Simulation summary

At the r²SCAN+rVV10 level, a (0001) slab of tetradymite (Bi2Te2S) [No. 166] (top layer Te, then Bi, from the bulk band edges) shows a VBM depth below vacuum of 5.23 eV. According to HSE06 hybrid DFT, a Nb substitutional on Hf in CdI2-type HfS2 has a (0/+) thermodynamic transition level above the valence band edge of 0.96 eV, a (0/+) thermodynamic transition level below the conduction band edge of 0.92 eV, a (-/0) thermodynamic transition level above the valence band edge of 1.44 eV and a (-/0) thermodynamic transition level below the conduction band edge of 0.44 eV. According to r2SCAN meta-GGA, a (110) slab of BaSi2O2N2 [No. 60] (top layer SiN, then O) has a calculated band gap energy at the crystal face of 3.52 eV. At the r²SCAN with HSE06 band edges level, a Cl substitutional on O in KNb3O8 [No. 63] (site 8f at 0 0.43 0.56) (remark: further charges may be stable) shows a free-to-bound emission linewidth at 300 K (hole capture in charge state 0) of 0.62 eV. At the r²SCAN with HSE06 band edges level, H at an interstitial site in CaY2S4 [No. 62] shows a (-/+) thermodynamic transition level above the valence band edge of 1.90 eV and a (-/+) thermodynamic transition level below the conduction band edge of 0.56 eV. At the r2SCAN meta-GGA level, a (101) slab of Nd2Ni2Al [No. 71] (top layer Al, then Nd) shows a vacuum work function of 3.54 eV. According to r2SCAN meta-GGA, a (100) slab of CsCl-type CaPd (top layer half a plane of Ca, then Pd) has a γ_surf of 1.23 J/m2. According to r²SCAN+rVV10, Ca2LaIr [No. 38] has an electronic density of states N(EF) with SO coupling of 0.49 per eV per atom and a cohesive energy with SOC of 4.17 eV per atom. According to r²SCAN+rVV10, a randomly substituted solid solution of MoO0.067Te1.933 [No. 194] has an E_mix of 21.6 meV per atom, a solid-solution interaction parameter W of 1.006 eV per shared site, a density ρ of 7.49 g cm⁻³ and a volume in excess of the Vegard's law prediction of 1.3 %. According to r2SCAN meta-GGA, a neutral Sr vacancy in Sr3LaCu2O8 [Amm2] (site 2b at 0.5 0 0.5, Sr-rich) has an E_f of 8.56 eV. At the r2SCAN meta-GGA level, a (011) slab of Zr3SiC [No. 63] (top layer 2 Zr, then Zr) shows an out-of-plane displacement of outer zirconium atoms (positive away from the slab centre) of -0.14 Å. At the r2SCAN meta-GGA level, a (01-12) slab of Ti3MoC4 [No. 166] (top layer half a plane of C, then half a plane of Ti, half a plane of C and TiMo) shows an out-of-plane displacement of outer carbon atoms (positive away from the slab centre) of -0.23 Å. At the r²SCAN with HSE06 band edges level, H at an interstitial site in CoSbS3 [No. 62] shows a (0/+) thermodynamic transition level above the valence band edge of 0.93 eV and a (0/+) thermodynamic transition level below the conduction band edge of 0.13 eV. At the r²SCAN+rVV10 level, AuGaI3Br [No. 1] shows a calculated Eg^dir (with SOC) of 2.34 eV. At the r2SCAN meta-GGA level, a (111) slab of TaRuSb [No. 216] (top layer Sb, then Ru) shows a vacuum work function of 4.67 eV. According to r2SCAN meta-GGA, a (110) slab of Ruddlesden-Popper Sr2SnO4 [No. 139] (top layer half a plane of O, then Sr2SnO2) has a γ_surf of 1.06 J/m2. According to r2SCAN meta-GGA, the (001) surface of InAsO4·H2O [P-1] (ending in O over O and InH) has a γ_surf of 0.42 J/m2. At the r2SCAN meta-GGA level, a (100) slab of β-TiFeH [No. 51] (top layer TiFe, then H) shows a vacuum work function of 4.47 eV. According to r²SCAN with HSE06 band edges, Ba vacancy in BaZrN2 [P4/nmm] (in the growth that favours it most) has a defect formation energy with EF halfway between the VBM and CBM of 3.08 eV. At the r²SCAN with HSE06 band edges level, a N substitutional on O in orthorhombic perovskite ScAlO3 (site 8d at 0.19 0.56 0.69, in the growth that favours it most) (remark: further charges may be stable) shows a defect formation energy with EF halfway between the VBM and CBM of 1.49 eV. At the HSE06 hybrid DFT level, the H-vacancy pair (H_i–V_Zn) in InGaZnO4 [No. 10] (an ordered alloy) shows a binding energy Eb for Fermi energy at mid-gap (energy cost of separating the pair) of 2.33 eV and a binding energy Eb for Fermi energy at the conduction band edge (energy cost of separating the pair) of 2.33 eV. According to r2SCAN meta-GGA, a (010) slab of SrNb2O6 [No. 12] (top layer SrNb2O6, then SrNb2O6) has a position of filled surface states above the valence band edge of 0.45 eV and an average surface stress (fxx + fyy)/2 (positive in tension) of 1.3 N/m. At the HSE06 hybrid DFT level, a F substitutional on Se in Sn2TeSe6 [No. 12] (site 4i at 0.17 0 0.09) (remark: further charges may be stable) shows a (0/+) thermodynamic transition level above the valence band edge of 0.59 eV and a (0/+) thermodynamic transition level below the conduction band edge of 0.00 eV. According to HSE06 hybrid DFT, a Te monovacancy in Ba2YGaTe5 [No. 36] (site 4a at 0 0.5 0.92) (remark: further charges may be stable) has a (0/2+) thermodynamic transition level above the valence band edge of 0.47 eV and a (0/2+) thermodynamic transition level below the conduction band edge of 0.61 eV. According to DD-RSH-CAM, an O monovacancy in bixbyite In2O3 (remark: further charges may be stable) has a free-to-bound emission linewidth at 300 K (hole capture in charge state +1) of 0.48 eV. At the HSE06 hybrid DFT level, a K substitutional on Ba in Ba2Ge [No. 62] (site 4c at 0.02 0.25 0.17) shows a (-/0) thermodynamic transition level above the valence band edge of 0.00 eV and a (-/0) thermodynamic transition level below the conduction band edge of 0.31 eV. At the r²SCAN with HSE06 band edges level, a Cd monovacancy in CdSiAsP [No. 24] shows a ZPL energy for electron capture by the +2 charge state of 1.56 eV, a reorganization energy for electron capture by the q = +2 defect of 0.45 eV, an average vibrational quantum for electron capture by a centre of charge +2 of 18 meV, a classical nonradiative multiphonon (NMP) barrier for electron capture in charge state +2 of 0.68 eV, a photoluminescence peak energy for radiative recombination of a conduction-band electron with the defect in charge state +2 of 1.11 eV and a full width at half maximum of the emission band at 300 K for electron capture at charge +2 of 0.37 eV. According to r2SCAN meta-GGA, Sb at infinite dilution in CrNiSi [No. 62] (remark: it replaces Si; with a chemical potential of -0.9 eV for the replaced atom) has an E_sol relative to the pure solute element of 0.69 eV. At the RPA+ on HSE06's orbitals level, Cu diffusing interstitially in zinc-blende ZnS (1+ charge state) (remark: this method missed its lab check) shows a barrier to long-range migration in 3D of 0.47 eV. According to r2SCAN meta-GGA, the (001) surface of Zn4V2O9 [P21] (ending in 2 O (out of 3 O) over O, V, half a plane of V, O, ZnO, O (out of 3 O) and 2 O, from the bulk band edges) has a VBM depth below vacuum of 9.04 eV. According to r²SCAN with HSE06 band edges, a Ca monovacancy in Ca4Nb2O9 [No. 14] (site 4e at 0.41 0.05 0.16, in the growth that favours it most) (remark: By its imaginary polar vibration the perfect crystal would distort at 0 K, and these numbers are for the undistorted form) has a formation energy in the -2 charge state with the Fermi level at the valence band maximum of 5.67 eV. According to r2SCAN meta-GGA, a (010) slab of Mg3V2O8 [No. 64] (top layer half a plane of MgO2, then VO2) has a γ_surf of 1.24 J/m2.